Calculated properties

| crystal | system | functional | remark | formation energy taking HCl(g), SiH4(g) and H2(g) as reference states [eV] | change in E_ads with respect to the pristine surface (positive = less strongly bound) [eV] |
|---|---|---|---|---|---|
| SiHCl2 on Si-terminated Mo3Si(110) with a preadsorbed N(CH3)2 density of 3.7 × 10¹⁴ cm⁻² | simulation cell of 1.35 nm² in the surface plane | rev-vdW-DF2 | this method missed its lab check on clean surfaces; the search may have missed a lower arrangement of the layer | -2.54 | 0.32 |